First-principles data

[DFT-HSE06] monoclinic Cu₂SiS₃ (Cc, No. 9), +3% (001) biaxial strain, out-of-plane dimension fixed: average electron effective mass = 0.26 m_0